compound	symmetry	case	theory	remark	result
α-cristobalite SiO2(101) slab bearing 4.9 single silanols (≡Si-OH) per square nanometer of surface	-	band of the O-H stretch of weakly hydrogen-bonded OH bonded to Si (the lower in wavenumber of 2 such; one mode per cell) at the reacting site after the step O-H* + HfCl4 → O-HfCl3* + HCl, lateral cell size 1.6 nm²	r2SCAN+rVV10	such values missed their lab check in r2SCAN+rVV10; the product may have lower forms	harmonic vibrational frequency 3634 cm^-1; vibrational wavenumber in the harmonic approximation with hydrogen exchanged for deuterium 2647 cm^-1
reaction Ru(C2H5)Cp(CO)2* → Ru(C2H5)(CO)2* + (Cp)* on Ru(0001) precovered with 7.5 H per nm²	-	simulation cell of 1.59 nm² in the surface plane	r2SCAN+rVV10//rev-vdW-DF2	the same calculation in rev-vdW-DF2 missed its lab check on clean surfaces' barriers; DFT didn't follow the whole path; the clean surface's value is doubtful; it binds differently on the clean surface	change in apparent activation energy relative to the clean surface, both measured from the gas phase 0.21 eV
F-covered bixbyite In2O3(111) with 3.4 F atoms per nm²	-	reaction In* + 3 F* + 2 CO(g) → In vacancy + InF3(CO)2(g) at a top In atom (originally bonded to 3 O and 3 F), lateral cell area of 1.78 nm²	RPBE//r2SCAN+rVV10	not checked against measurements	energy of the overall reaction per atom removed 3.35 eV
tetragonal (P42/nmc) ZrO2 with Sn on 37.5% of the cation sites	-	stress-free, one quasi-random Zr20Sn12O64 cell	r2SCAN+rVV10	this method missed its lab check; the monoclinic phase is strongly distorted	total energy relative to monoclinic 42.3 meV per formula unit
β-Ga2O3	C2/m	Zn on Ga's site, in its lowest form at each charge	HSEsol	not checked against measurements	defect relaxation volume in charge state -1 at EF = E_VBM 3.8 Å3; V_rel (q = -1, EF = CBM) -3.3 Å3; dΔE_f/dε for (001) in-plane biaxial strain (positive in tension), q = -1, εF = 0 at the VBM -68 meV/%; slope of defect formation energy vs. tensile strain, uniaxial stress along [100], charge -1, Fermi level at the valence band edge -15 meV/%
a-InGaZnO4 obtained at a quenching rate of 270 K ps⁻¹	-	Ga atom (neighbours O at 1.82, 1.86, 1.89 and 1.93 Å; nearest metal Zn at 3.27 Å; 2.43 Å from the defect) at interstitial H (charge +1; as a hydroxyl; nearest metals Ga at 2.4 Å, In at 2.6 Å, In at 2.8 Å, Zn at 2.9 Å and Ga at 3.1 Å)	LAK on r2SCAN geometries	such values missed their lab check; a learned potential made the glass	nuclear quadrupole coupling constant C_Q of ⁷¹Ga 16.7 MHz; quadrupole asymmetry parameter η 0.17
the C54 TiSi2(001) / 6.8 N atoms per nm² / C54 TiSi2(001) junction	-	listed from the bottom up, close-packed rows parallel, with a the shortest axis and c the longest	r2SCAN meta-GGA	an idealized interface	Bader net charge per nm² of interface, N -14.9 e/nm²
monoclinic HfO2	P21/c	Mn on Hf's site, charge +1, spin 2, about C1 symmetry, nucleus: Mn with 6 O at 1.84 to 2.07 Å, part of the defect and with the most spin	r2SCAN on HSE06 geometries	not checked against measurements; the ground state is unsure	e²Qq/h (⁵⁵Mn) 11.4 MHz
Te-doped 3C-SiC (F-43m) with 6.25% of the Si sites substituted (3.0×10²¹ cm⁻³)	-	periodic charge-neutral doping, pristine r2SCAN lattice constants	r2SCAN meta-GGA	not checked against measurements	change in the Fermi level's height above the CBM on including SOC (rigid bands of the undoped host filled with as many electrons) 0.000 eV
gas-phase reaction Co(Me-amd)2 → Co(Me-amd)(CH3) + CH3NCNCH3	-	Me-amd: N,N'-dimethylacetamidinate	optB88-vdW//PBE0-D3(BJ)	the same calculation in ωB97M-V missed its lab check on main-group barriers; the saddle lies below the separated products; a ground state's spin is unsure; a bond opens before this saddle, over an unknown barrier	activation enthalpy of an individual reaction step at 298 K 201.7 kJ mol⁻¹
gas-phase dissociation VCp2 → VCp + Cp	-	-	PBE0-D3(BJ)//ωB97X-D3(BJ)	not checked against measurements	BDE at 0 K 4.96 eV
a-InGaZnO (In:Ga:Zn = 2:3:1)	-	O atom (of a hydroxyl; neighbours In at 2.18 Å (which has 6 O), In at 2.35 Å (6 O), In at 2.36 Å (6 O); H at 0.974 Å; 0.97 Å from the defect) at interstitial H (charge +1; as a hydroxyl; nearest metals In at 2.7 Å, In at 2.8 Å, In at 2.9 Å, In at 2.9 Å and In at 3.0 Å)	HSE06 ΔSCF on r2SCAN geometries	a learned potential made the glass; without the cell's charged background, about 0.2 eV higher per unit of positive charge	core-electron binding energy shift ΔCEBE of O 1s from the O mean in the defect-free film 1.47 eV
bare W(110) slab	-	H2O adsorbed on a full inhibitor layer of aniline (bound by aniline → C6H6N* + ½ H2; 2.0 per nm²), lateral cell area: 1.48 nm²	transition-state theory on rev-vdW-DF2//r2SCAN+rVV10	r2SCAN+rVV10 missed its lab check on layers' densities and losses; includes a rearrangement of the surface	Arrhenius parameter Ea of molecular desorption at 250 °C 0.61 eV; log10 of the molecular desorption rate constant in s⁻¹ at 150 °C 8.6; log10 of the molecular desorption rate constant in s⁻¹ at 250 °C 10.0; log10 of the molecular desorption rate constant in s⁻¹ at 350 °C 11.0; log10 of the molecular desorption rate constant in s⁻¹ at 450 °C 11.6
Cl substituting for Ru at the Σ7 (321)[-111] symmetric tilt grain boundary in CsCl-type RuAl	-	one solute per 1.00 nm² of boundary area	DFT (PBEsol)	not checked against measurements	free-surface minus interface segregation energy per solute atom (Rice-Wang, negative = embrittling), with the most stable site on either fracture surface -3.56 eV
(0001) surface of β-Si3N4 terminated by NH2 (6.0 nm⁻²) and NH (6.0 nm⁻²)	-	etch step (*N)2ZrF2 + H2O(g) → (*N)ZrF2(OH) + *NH (H2O breaking the Zr-N back bond; once the site has reacted with 1 HF; Zr in place of the reacting Si atom; the site also has a dative bond to *NH; the site also has a dative bond to *NH2), periodic slab with a lateral area of 1.50 nm²	HSE06-D3(BJ)//r2SCAN+rVV10	-	theoretical electronic band gap of the thin slab prior to the step, with surface states included 4.49 eV; slab HOMO energy vs. vacuum before the reaction step -5.35 eV; slab conduction band minimum (CBM) including surface states, relative to vacuum, before reaction -0.86 eV; theoretical Eg of the thin slab with adsorbed products, surface states included 4.52 eV
Mo3Te4	R-3	r2SCAN-optimized geometry	r2SCAN meta-GGA	-	Fermi velocity averaged over the Fermi surface 2.18 ×10⁵ m/s